crystal; symmetry; method; workfunction [eV]
FeAl₃(110) slab; P4/mmm; DFT-r2SCAN; 4.28
Mn₃Fe(211) slab; P4/mmm; DFT-r2SCAN; 4.28